Calculated properties

[PET-OMat-S (machine-learned potential)] GaIrZr4 [I422]: C44 = 37.32 GPa, Voigt-Reuss-Hill Poisson ratio ν_VRH = 0.405, longitudinal acoustic velocity (polycrystalline average) = 4.100 km s⁻¹, vt (polycrystal) = 1.639 km s⁻¹, θD from the mean sound velocity = 202.9 K